Relaxed structures from a DFT study of Zn on Hf's site near the interface of amorphous HfO2 on amorphous In3GaZn2O8

They can include metastable forms and reference structures, such as a clean host or a free molecule. Learned potentials proposed many of the starting structures, and made any amorphous part.

A periodic cell (Ga10Hf39In30O160Zn21, charge +1, net moment 1 μB), relaxed in HSE06:
260
Lattice="11 0 0 0 11 0 0 0 26.6804" pbc="T T T"
O 4.368 5.765 0.304
In 1.738 9.215 0.254
O 5.075 0.003 0.504
Ga 0.833 4.052 0.74
O 3.505 8.271 0.699
In 9.65 1.794 0.932
O 10.511 5.369 0.896
Zn 5.089 1.855 1.101
O 0.43 7.749 1.085
O 7.057 5.278 1.392
Zn 6.907 7.362 1.405
O 8.863 7.336 1.513
O 7.449 9.679 1.455
In 9.619 9.382 1.777
In 1.921 0.919 1.898
O 0.609 2.556 1.889
O 1.949 5.048 1.949
In 4.869 9.507 1.949
O 0.708 10.186 1.881
In 3.674 6.513 2.083
Zn 7.229 0.389 2.346
In 8.911 5.262 2.345
O 3.574 2.13 2.431
Zn 5.944 4.12 2.413
Ga 0.748 6.444 2.391
O 9.25 0.4 2.473
O 6.469 2.271 2.498
O 5.396 7.611 2.746
O 9.195 3.204 2.773
O 3.118 10.393 2.908
O 2.131 7.353 3.247
Zn 3.034 3.805 3.256
O 4.618 5.028 3.425
O 10.493 5.989 3.641
O 5.762 10.685 3.563
In 1.533 9.241 3.689
Zn 4.193 0.823 3.857
O 10.25 9.087 3.876
Zn 7.778 2.451 3.963
In 0.01 3.322 4.005
O 7.898 5.627 4.236
O 0.653 1.265 4.327
In 9.935 0.103 4.522
O 1.854 3.988 4.741
In 5.756 6.574 4.661
In 9.228 7.386 4.679
O 7.999 0.671 4.93
O 7.268 8.092 4.888
In 6.617 9.928 5.346
O 3.454 1.285 5.527
O 9.796 3.656 5.643
O 7.065 3.098 5.679
O 3.811 6.904 5.686
O 1.829 9.311 5.746
Ga 8.09 4.657 5.85
In 2.593 5.241 6.217
In 1.511 1.063 6.271
O 6.319 5.518 6.359
O 4.731 9.696 6.361
O 10.616 0.005 6.548
Ga 3.328 8.466 6.528
O 9.899 7.892 6.567
Ga 4.256 0.399 6.94
In 7.638 1.431 6.926
Zn 5.512 3.6 6.889
Zn 0.298 9.155 6.988
O 7.446 10.37 7.22
O 5.578 1.571 7.407
O 3.837 4.266 7.506
O 8.811 5.285 7.458
O 1.007 5.465 7.483
In 10.554 3.934 7.666
O 0.821 2.204 7.937
O 2.738 0.272 7.95
Ga 9.158 7.008 7.957
O 9.059 2.285 8.111
Zn 6.366 6.057 8.18
O 2.768 8.113 8.257
In 10.289 0.564 8.603
O 6.332 4.09 8.835
O 7.552 7.542 8.769
O 0.455 9.751 8.887
Zn 1.453 6.704 8.952
In 7.047 9.648 9.099
Zn 2.141 1.913 9.349
O 10.412 6.978 9.314
Zn 5.444 1.336 9.412
In 4.306 4.479 9.554
In 2.587 9.776 9.562
O 5.073 10.405 9.594
O 7.297 1.266 9.816
In 7.991 3.342 9.806
O 10 4.219 9.813
O 5.261 6.443 9.84
O 9.036 10.024 9.791
O 3.991 2.456 9.88
O 2.649 5.69 10.235
Ga 10.487 8.771 10.278
O 10.409 1.14 10.593
O 2.295 0.447 10.774
Ga 9.777 5.868 10.82
O 1.263 8.062 10.779
In 6.98 7.056 11.005
O 1.643 2.971 11.141
O 7.981 5.267 11.219
In 3.765 7.194 11.167
O 6.699 9.097 11.22
In 8.502 0.543 11.316
O 9.19 7.634 11.348
In 10.603 3.003 11.544
O 3.606 9.169 11.504
Ga 5.192 10.151 11.546
Zn 0.754 0.355 11.911
In 3.554 1.941 11.904
O 8.506 2.714 11.861
O 4.064 4.088 12.078
In 2.038 4.795 12.056
O 5.446 0.932 12.248
O 10.841 5.14 12.231
O 10.767 9.69 12.268
O 5.393 6.744 12.57
In 1.178 8.193 12.861
Zn 7.978 4.237 12.977
O 2.614 6.624 13.14
O 10.805 1.616 13.239
In 9.11 8.661 13.151
O 8.188 10.7 13.179
Ga 4.929 5.102 13.315
O 2.604 1.029 13.554
O 5.214 9.925 13.662
O 1.415 3.916 13.879
O 6.328 4.101 13.919
O 10.617 7.282 13.957
Zn 5.809 8.097 13.973
O 7.647 7.759 14.146
Hf 6.34 0.549 14.224
Zn 3.365 10.335 14.264
Zn 9.692 0.529 14.437
Hf 10.953 5.294 14.426
O 8.981 4.917 14.559
Hf 1.239 2.035 14.692
O 2.121 8.808 14.663
O 4.169 5.316 15.013
O 5.132 1.941 15.162
O 8.082 0.989 15.335
Hf 3.055 7.029 15.35
O 0.396 0.162 15.45
Zn 8.126 6.539 15.511
O 10.727 3.337 15.656
O 4.798 8.037 15.65
O 1.301 6.041 15.827
Hf 5.679 3.956 15.888
O 5.984 10.792 16.15
O 3.147 10.658 16.224
O 2.466 2.271 16.259
Zn 8.923 3.662 16.267
O 6.637 5.615 16.441
Hf 1.321 9.802 16.638
O 7.21 2.947 16.731
Hf 4.302 1.133 16.881
O 7.576 8.02 17.01
O 9.639 6.155 17.066
Hf 5.782 8.991 17.155
Hf 7.757 1.01 17.329
O 2.515 7.848 17.284
O 10.86 8.386 17.287
O 4.423 3.493 17.424
O 0.376 4.203 17.557
O 9.441 10.723 17.609
O 8.934 5.072 17.735
Hf 0.738 6.519 17.765
Hf 2.217 3.347 17.914
O 9.274 2.128 18.214
Hf 9.044 8.81 18.244
O 5.898 1.26 18.325
Hf 6.963 6.182 18.339
O 1.3 10.712 18.429
O 5.317 7.444 18.452
O 4.478 9.944 18.486
O 7.22 10.054 18.524
O 3.391 1.807 18.692
O 2.252 5.231 18.764
O 0.939 2.184 19.083
Hf 10.495 0.585 19.18
Hf 10.21 3.686 19.31
O 6.095 4.76 19.254
Hf 3.595 8.188 19.386
Hf 5.27 2.981 19.455
O 10.736 5.848 19.502
O 8.362 7.224 19.46
O 1.481 7.707 19.687
O 10.044 9.501 19.908
Hf 5.921 10.713 20.033
Hf 2.5 0.682 20.117
O 8.684 4.487 20.44
O 6.856 2.39 20.475
O 9.861 1.984 20.639
O 4.525 1.043 20.746
Hf 1.56 5.778 20.672
O 3.633 6.625 20.687
O 2.691 9.704 20.708
O 5.058 9.055 20.874
O 0.623 0.196 20.975
O 0.492 3.995 21.009
O 4.304 3.703 21.11
Hf 9.314 6.289 21.059
Hf 0.676 9.078 21.168
O 7.324 10.614 21.405
O 2.303 1.933 21.726
O 0.116 6.968 21.842
Hf 7.599 3.472 21.913
Hf 0.301 2.141 22.071
O 8.097 7.561 22.075
Hf 4.429 5.489 22.226
O 6.449 5.173 22.323
O 2.287 5.612 22.548
Hf 4.183 2.143 22.642
Hf 3.913 9.12 22.585
Hf 8.224 9.477 22.654
O 1.974 8.548 22.786
O 10.247 9.39 22.76
O 8.89 5.236 22.923
O 4.195 0.023 23.104
O 6.252 2.358 23.174
O 8.971 2.562 23.212
O 4.835 7.357 23.243
O 4.087 4.042 23.624
O 0.607 0.67 23.696
Hf 7.301 6.534 23.748
O 0.46 3.249 23.799
Hf 1.383 6.864 23.821
O 7.304 8.591 24.246
O 8.639 10.867 24.221
Hf 9.741 4.212 24.523
Hf 7.572 1.671 24.598
O 3.242 1.825 24.555
Hf 10.538 10.234 24.67
O 3.783 9.181 24.82
O 6.157 0.184 24.901
O 10.973 5.892 24.881
O 5.803 5.795 24.975
O 2.846 6.307 25.033
Hf 4.149 0.103 25.246
Hf 1.187 1.896 25.232
O 0.613 8.492 25.219
O 8.033 3.489 25.385
O 8.501 6.161 25.367
Hf 3.856 4.327 25.594
Hf 4.54 7.382 25.572
Hf 7.321 9.895 26.061
O 10.876 0.553 26.168
O 10.593 3.105 26.178
O 9.319 9.129 26.192
O 2.166 3.505 26.262
Zn 6.77 4.633 26.277
Hf 10.051 7.093 26.34
O 5.266 3.188 26.416
O 2.403 0.268 26.485
O 6.077 8.298 26.549
O 7.988 0.957 26.566

A periodic cell (Ga10Hf39In30O160Zn21, charge +1, net moment 1 μB), relaxed in HSE06:
260
Lattice="11 0 0 0 11 0 0 0 26.6804" pbc="T T T"
O 4.374 5.772 0.305
In 1.74 9.219 0.253
O 5.081 0.001 0.495
Ga 0.831 4.058 0.738
O 3.507 8.275 0.697
In 9.645 1.801 0.928
O 10.51 5.374 0.894
Zn 5.093 1.853 1.096
O 0.431 7.752 1.082
O 7.058 5.28 1.39
Zn 6.908 7.364 1.403
O 8.863 7.339 1.509
O 7.449 9.683 1.454
In 9.619 9.384 1.774
In 1.919 0.923 1.899
O 0.611 2.562 1.887
O 1.95 5.051 1.945
In 4.872 9.508 1.945
O 0.71 10.189 1.879
In 3.676 6.516 2.083
In 8.912 5.263 2.342
Zn 7.233 0.389 2.353
O 3.576 2.131 2.424
Zn 5.945 4.117 2.406
Ga 0.749 6.446 2.388
O 9.254 0.402 2.467
O 6.47 2.269 2.494
O 5.399 7.612 2.744
O 9.196 3.204 2.763
O 3.121 10.394 2.901
O 2.133 7.354 3.243
Zn 3.036 3.806 3.251
O 4.621 5.026 3.419
O 10.496 5.986 3.638
O 5.764 10.683 3.56
In 1.536 9.242 3.682
Zn 4.199 0.825 3.849
O 10.252 9.083 3.87
Zn 7.784 2.454 3.955
In 0.014 3.322 3.998
O 7.902 5.622 4.232
O 0.659 1.26 4.315
In 9.94 0.099 4.514
O 1.858 3.983 4.738
In 5.761 6.566 4.656
In 9.234 7.381 4.678
O 8.003 0.666 4.915
O 7.273 8.085 4.881
In 6.621 9.92 5.338
O 3.462 1.283 5.519
O 9.796 3.645 5.634
O 7.065 3.093 5.669
O 3.817 6.891 5.677
O 1.838 9.3 5.737
Ga 8.092 4.65 5.846
In 2.599 5.23 6.221
In 1.518 1.06 6.258
O 6.323 5.51 6.355
O 4.738 9.687 6.353
Ga 3.337 8.454 6.515
O 10.627 10.988 6.534
O 9.906 7.881 6.566
Ga 4.262 0.391 6.93
In 7.64 1.425 6.908
Zn 5.515 3.59 6.885
Zn 0.312 9.138 6.982
O 7.458 10.363 7.208
O 5.585 1.559 7.399
O 3.843 4.255 7.508
O 8.818 5.276 7.452
O 1.007 5.458 7.479
In 10.558 3.922 7.658
O 2.741 0.261 7.933
O 0.825 2.195 7.919
Ga 9.162 6.999 7.957
O 9.06 2.268 8.095
Zn 6.373 6.042 8.176
O 2.777 8.099 8.244
In 10.286 0.535 8.58
O 6.343 4.068 8.827
O 7.553 7.535 8.759
Zn 1.456 6.695 8.95
O 0.462 9.725 8.882
In 7.051 9.645 9.089
Zn 2.152 1.902 9.327
O 10.409 6.958 9.321
Zn 5.459 1.327 9.405
In 2.602 9.762 9.542
In 4.325 4.461 9.559
O 5.077 10.396 9.581
O 7.31 1.232 9.82
In 8 3.308 9.798
O 10.006 4.19 9.805
O 5.272 6.434 9.834
O 9.038 9.989 9.783
O 4.002 2.435 9.874
O 2.666 5.681 10.215
Ga 10.492 8.748 10.282
O 10.407 1.109 10.554
O 2.307 0.43 10.747
Ga 9.773 5.83 10.815
O 1.28 8.023 10.77
In 6.989 7.056 10.988
O 1.659 2.966 11.102
O 7.965 5.239 11.184
In 3.772 7.19 11.154
O 6.707 9.104 11.221
In 8.521 0.503 11.319
O 9.167 7.587 11.355
In 10.623 2.952 11.525
O 3.619 9.164 11.49
Ga 5.196 10.156 11.537
Zn 0.772 0.291 11.866
In 3.546 1.935 11.898
O 8.521 2.688 11.867
O 4.096 4.09 12.043
In 2.056 4.785 12.021
O 5.467 0.943 12.242
O 10.844 5.082 12.224
O 10.748 9.632 12.211
O 5.411 6.742 12.565
Zn 7.955 4.239 12.926
In 1.162 8.144 12.855
O 2.638 6.616 13.125
O 10.866 1.503 13.151
In 9.12 8.612 13.164
O 8.196 10.695 13.209
Ga 4.929 5.099 13.305
O 2.623 1.033 13.544
O 5.193 9.957 13.661
O 1.533 3.914 13.854
O 6.33 4.101 13.93
O 10.61 7.232 13.943
Zn 5.761 8.128 13.946
Hf 6.345 0.573 14.199
O 7.603 7.848 14.189
Zn 3.329 10.346 14.256
Zn 9.708 0.513 14.407
Hf 10.966 5.178 14.398
O 8.917 4.986 14.521
Hf 1.199 2.056 14.673
O 2.104 8.791 14.652
O 4.177 5.32 15.006
O 5.135 1.945 15.192
O 8.121 1.16 15.302
O 10.63 3.244 15.282
Hf 3.034 7.018 15.335
O 0.377 0.12 15.443
Zn 7.973 6.498 15.435
O 4.771 8.044 15.648
Zn 8.839 3.333 15.79
O 1.276 5.998 15.82
Hf 5.651 3.959 15.901
O 6.057 10.797 16.123
O 3.122 10.645 16.227
O 2.412 2.277 16.283
O 6.586 5.627 16.492
Hf 1.286 9.771 16.638
O 7.241 3.017 16.751
Hf 4.245 1.147 16.888
O 7.544 8.014 17.039
O 9.55 5.985 17.062
Hf 5.762 9.03 17.132
Hf 7.747 1.037 17.329
O 2.481 7.835 17.267
O 10.799 8.301 17.319
O 4.401 3.513 17.425
O 9.423 10.717 17.587
O 0.381 4.258 17.69
O 8.916 5.121 17.805
Hf 0.808 6.467 17.794
Hf 2.166 3.382 17.93
O 9.263 2.101 18.244
O 5.882 1.295 18.294
Hf 9.012 8.833 18.263
Hf 6.845 6.244 18.376
O 1.272 10.684 18.426
O 5.26 7.488 18.452
O 4.465 9.986 18.47
O 7.202 10.084 18.529
O 3.372 1.831 18.696
O 2.338 5.294 18.799
O 0.927 2.159 19.096
Hf 10.473 0.579 19.187
Hf 10.232 3.675 19.313
O 6.043 4.79 19.299
O 8.33 7.209 19.449
Hf 3.572 8.23 19.412
Hf 5.235 2.995 19.458
O 10.727 5.906 19.522
O 1.488 7.73 19.706
O 10.013 9.508 19.926
Hf 5.917 10.751 20.035
Hf 2.481 0.7 20.117
O 8.683 4.497 20.423
O 6.834 2.393 20.46
O 4.511 1.072 20.74
O 9.852 1.983 20.66
Hf 1.566 5.798 20.692
O 3.639 6.695 20.74
O 2.685 9.73 20.721
O 5.054 9.091 20.864
O 0.61 0.197 20.979
O 0.506 4.004 20.996
O 4.28 3.72 21.122
Hf 9.311 6.297 21.06
Hf 0.67 9.089 21.182
O 7.316 10.633 21.409
O 2.292 1.936 21.732
Hf 7.6 3.473 21.892
O 0.117 6.976 21.865
Hf 0.292 2.144 22.08
O 8.09 7.575 22.067
Hf 4.434 5.5 22.237
O 6.452 5.176 22.319
Hf 4.176 2.155 22.645
O 2.289 5.618 22.561
Hf 3.916 9.123 22.587
Hf 8.222 9.489 22.651
O 1.974 8.56 22.791
O 10.244 9.397 22.768
O 8.892 5.245 22.916
O 4.194 0.029 23.099
O 6.25 2.366 23.162
O 8.966 2.575 23.209
O 4.861 7.372 23.253
O 4.091 4.05 23.633
O 0.599 0.679 23.698
Hf 7.298 6.546 23.744
O 0.455 3.26 23.8
Hf 1.378 6.875 23.827
O 7.311 8.602 24.245
O 8.638 10.88 24.219
Hf 9.734 4.223 24.522
Hf 7.567 1.682 24.591
O 3.236 1.829 24.551
Hf 10.531 10.241 24.677
O 3.783 9.187 24.817
O 6.154 0.193 24.894
O 10.974 5.897 24.886
O 5.805 5.799 24.974
O 2.849 6.318 25.034
Hf 4.147 0.109 25.241
Hf 1.183 1.904 25.233
O 0.61 8.499 25.22
O 8.031 3.495 25.385
O 8.501 6.167 25.359
Hf 3.855 4.335 25.599
Hf 4.544 7.389 25.572
Hf 7.317 9.908 26.061
O 10.876 0.561 26.171
O 10.59 3.112 26.176
O 9.316 9.137 26.192
O 2.164 3.511 26.26
Zn 6.768 4.639 26.275
Hf 10.048 7.099 26.34
O 5.263 3.191 26.416
O 2.403 0.273 26.483
O 6.081 8.303 26.547
O 7.985 0.964 26.561

A periodic cell (Ga10Hf39In30O160Zn21), relaxed in HSE06:
260
Lattice="11 0 0 0 11 0 0 0 26.6804" pbc="T T T"
O 4.372 5.77 0.315
In 1.737 9.217 0.253
O 5.077 0.003 0.505
Ga 0.835 4.054 0.743
O 3.5 8.273 0.709
In 9.649 1.797 0.932
O 10.516 5.375 0.908
Zn 5.091 1.853 1.102
O 0.425 7.757 1.093
O 7.058 5.28 1.401
Zn 6.907 7.363 1.409
O 8.862 7.336 1.524
O 7.448 9.677 1.463
In 9.619 9.383 1.779
In 1.924 0.922 1.898
O 0.614 2.561 1.898
In 4.873 9.505 1.947
O 0.71 10.191 1.884
O 1.95 5.048 1.954
In 3.673 6.515 2.09
Zn 7.233 0.393 2.343
O 3.577 2.131 2.434
Zn 5.942 4.117 2.413
In 8.912 5.262 2.352
Ga 0.745 6.444 2.392
O 9.254 0.401 2.476
O 6.469 2.271 2.504
O 9.196 3.203 2.772
O 5.396 7.611 2.753
O 3.122 10.393 2.908
O 2.128 7.352 3.25
Zn 3.035 3.805 3.263
O 4.62 5.026 3.428
O 10.495 5.987 3.647
O 5.767 10.685 3.561
In 1.533 9.242 3.684
Zn 4.199 0.821 3.859
O 10.249 9.085 3.876
Zn 7.783 2.45 3.968
In 0.015 3.32 4.008
O 7.9 5.623 4.24
O 0.658 1.261 4.327
In 9.938 0.1 4.526
O 1.858 3.987 4.749
In 5.76 6.569 4.665
In 9.232 7.382 4.686
O 8.004 0.671 4.931
O 7.272 8.089 4.885
In 6.622 9.926 5.343
O 3.465 1.282 5.528
O 9.796 3.649 5.639
O 7.063 3.094 5.681
O 3.814 6.894 5.68
O 1.832 9.302 5.737
Ga 8.091 4.651 5.855
In 2.597 5.234 6.236
In 1.52 1.056 6.269
O 4.735 9.69 6.349
O 6.322 5.514 6.364
Ga 3.332 8.459 6.518
O 10.626 10.988 6.543
O 9.904 7.883 6.572
Ga 4.263 0.39 6.945
In 7.637 1.427 6.934
Zn 5.515 3.592 6.903
Zn 0.313 9.138 6.995
O 7.449 10.364 7.215
O 5.58 1.564 7.411
O 3.844 4.264 7.522
O 8.819 5.279 7.454
O 1.003 5.464 7.488
In 10.556 3.924 7.672
O 2.736 0.253 7.935
O 0.831 2.2 7.923
Ga 9.161 7.001 7.966
O 9.066 2.276 8.101
Zn 6.363 6.046 8.189
O 2.766 8.102 8.239
In 10.287 0.541 8.592
O 6.341 4.076 8.835
O 7.55 7.533 8.759
O 0.459 9.728 8.888
Zn 1.451 6.7 8.969
In 7.048 9.635 9.098
Zn 2.142 1.908 9.347
O 10.404 6.965 9.329
Zn 5.455 1.326 9.428
In 4.32 4.461 9.582
In 2.594 9.759 9.554
O 5.079 10.397 9.574
O 7.311 1.26 9.813
In 7.998 3.333 9.822
O 10.006 4.202 9.811
O 5.27 6.431 9.848
O 9.035 10.002 9.778
O 3.997 2.436 9.883
O 2.662 5.684 10.222
Ga 10.491 8.758 10.297
O 10.415 1.122 10.561
O 2.301 0.434 10.748
Ga 9.771 5.843 10.834
O 1.276 8.021 10.772
In 6.987 7.047 11.012
O 1.655 2.974 11.11
O 7.973 5.24 11.21
In 3.774 7.184 11.18
O 6.691 9.09 11.209
In 8.52 0.527 11.314
O 9.165 7.603 11.362
In 10.621 2.966 11.542
O 3.609 9.163 11.474
Ga 5.189 10.146 11.544
Zn 0.782 0.309 11.899
In 3.543 1.935 11.917
O 8.522 2.703 11.875
O 4.086 4.097 12.044
In 2.046 4.795 12.037
O 5.447 0.924 12.235
O 10.839 5.096 12.234
O 10.764 9.64 12.205
O 5.419 6.743 12.578
In 1.172 8.152 12.866
Zn 7.996 4.23 13
O 2.647 6.625 13.119
O 10.845 1.518 13.162
In 9.123 8.641 13.17
O 8.188 10.696 13.165
Ga 4.927 5.099 13.313
O 2.585 1.024 13.541
O 5.181 9.921 13.655
O 1.508 3.921 13.857
O 6.322 4.088 13.907
O 10.619 7.256 13.946
Zn 5.791 8.101 13.988
Hf 6.325 0.529 14.228
O 7.635 7.86 14.223
Zn 3.329 10.355 14.271
Zn 9.683 0.569 14.425
Hf 10.95 5.199 14.43
O 8.933 5.017 14.551
Hf 1.169 2.082 14.7
O 2.111 8.794 14.672
O 4.179 5.324 15.011
O 5.125 1.941 15.152
O 8.063 0.929 15.344
O 10.609 3.249 15.32
Hf 3.045 7.02 15.371
O 0.368 0.146 15.458
Zn 8.121 6.56 15.52
O 4.784 8.038 15.668
O 1.292 6 15.829
Hf 5.704 3.958 15.884
O 3.118 10.675 16.236
O 5.941 10.788 16.151
O 2.408 2.299 16.281
Zn 8.998 3.639 16.251
O 6.622 5.629 16.452
Hf 1.295 9.805 16.636
O 7.248 2.949 16.698
Hf 4.269 1.17 16.869
O 7.566 8.021 17.043
O 9.624 6.155 17.111
Hf 5.773 8.998 17.168
Hf 7.753 1.014 17.331
O 2.514 7.822 17.298
O 10.857 8.368 17.299
O 4.434 3.482 17.403
O 9.434 10.715 17.631
O 0.377 4.256 17.689
O 8.921 5.053 17.752
Hf 0.734 6.468 17.783
Hf 2.167 3.385 17.937
O 9.276 2.127 18.218
O 5.882 1.274 18.311
Hf 6.959 6.183 18.346
Hf 9.055 8.795 18.253
O 1.288 10.705 18.443
O 5.307 7.442 18.466
O 4.465 9.938 18.508
O 7.208 10.068 18.53
O 3.377 1.836 18.702
O 2.325 5.28 18.811
O 0.926 2.171 19.105
Hf 10.483 0.588 19.194
Hf 10.211 3.707 19.306
O 6.084 4.758 19.259
Hf 5.248 2.984 19.445
Hf 3.583 8.183 19.381
O 8.347 7.226 19.482
O 10.727 5.891 19.557
O 1.48 7.718 19.718
O 10.038 9.492 19.93
Hf 5.92 10.724 20.035
Hf 2.493 0.683 20.107
O 6.839 2.388 20.474
O 8.68 4.502 20.465
O 4.518 1.053 20.746
O 9.846 1.984 20.658
Hf 1.565 5.791 20.687
O 3.64 6.676 20.748
O 2.696 9.709 20.721
O 5.074 9.071 20.89
O 0.62 0.198 20.986
O 0.502 3.999 21.012
O 4.302 3.714 21.123
Hf 9.311 6.303 21.075
Hf 0.68 9.082 21.178
O 7.325 10.634 21.413
O 2.302 1.933 21.727
Hf 7.591 3.47 21.902
O 0.116 6.976 21.889
Hf 0.303 2.149 22.06
O 8.083 7.575 22.091
Hf 4.43 5.49 22.238
O 6.449 5.175 22.333
Hf 4.177 2.143 22.638
O 2.288 5.608 22.567
Hf 3.919 9.116 22.577
Hf 8.219 9.49 22.659
O 1.976 8.555 22.804
O 10.239 9.4 22.775
O 8.885 5.255 22.949
O 4.198 0.019 23.106
O 6.245 2.36 23.183
O 8.954 2.575 23.223
O 4.856 7.364 23.271
O 4.085 4.04 23.636
O 0.603 0.673 23.703
O 0.449 3.251 23.803
Hf 7.292 6.545 23.756
Hf 1.373 6.869 23.82
O 8.634 10.879 24.234
O 7.305 8.605 24.262
Hf 9.734 4.216 24.525
Hf 7.564 1.683 24.603
O 3.232 1.82 24.553
Hf 10.532 10.241 24.674
O 3.776 9.184 24.831
O 6.153 0.19 24.907
O 10.969 5.894 24.895
O 5.798 5.79 24.986
O 2.844 6.312 25.043
Hf 4.146 0.103 25.242
Hf 1.184 1.902 25.23
O 0.605 8.496 25.228
O 8.038 3.49 25.409
O 8.487 6.177 25.387
Hf 3.858 4.335 25.6
Hf 4.536 7.386 25.574
Hf 7.316 9.902 26.066
O 10.875 0.562 26.175
O 10.595 3.113 26.188
O 9.316 9.136 26.204
O 2.169 3.507 26.266
Zn 6.772 4.641 26.284
Hf 10.047 7.098 26.345
O 5.265 3.191 26.424
O 2.403 0.27 26.491
O 7.98 0.961 26.58
O 6.071 8.302 26.56
